Simulation summary

| Compound | Space group | System | Functional | Compression modulus [GPa] |
|---|---|---|---|---|
| Tl$_2$ZnSiTe$_4$ | I$\bar{4}$2m, tetragonal | - | r2SCAN+rVV10 | 29 |
| lanthanum rhodium iridium boride La$_2$Rh$_3$Ir$_3$B$_4$ | P6/mmm, hexagonal | - | r2SCAN | 225 |
| ScTe (scandium monotelluride) | P6$_3$/mmc, hexagonal | no spin | r2SCAN | 69 |
| cobalt gold oxide CoAuO$_2$ | P6$_3$/mmc, hexagonal | - | r2SCAN+U | 212 |